Formula  Symmetry  Functional  Calculated widest DOS gap near the Fermi level E$_F$ [eV]  Calculated occupied-unoccupied gap [eV]  experimental value
AgInS$_4$Zn$_2$  I$\bar{4}$2m  evGW0@PBEsol  1.862  1.862  Ag0.5In0.5ZnS2 (alloy): optical gap = 1.95 eV (solid solution of ZnS and AgInS2)